Simulation summary

* Ni1 O3 Ra1 (P63/mmc, hexagonal): r2SCAN+U (remark: with a line 80% as strong at 439 cm⁻¹) frequency of the strongest Raman line 635 cm⁻¹